Calculated properties

Compound  Symmetry  Theory  Volume per atom [Å3/atom]
cubic ScW₂  Fd3̄m  DFT-PBEsol  18.0
cubic VCo₂Zn  Fm3̄m  DFT-r2SCAN  11.7
orthorhombic Ni₄HgB₄  Pmmn  DFT-r2SCAN  9.5
monoclinic Ca₃PdSi  C2/m  DFT-r2SCAN  27.1
orthorhombic V₃GeN  Cmcm  DFT-r2SCAN  11.7
monoclinic Sr₂ScSbO₆  C2/m  DFT-PBEsol  12.9
cubic Ag₂ZnI₄  Fd3̄m  DFT-r2SCAN  32.5
triclinic KLi₃SiO₄  P1  DFT-r2SCAN  10.9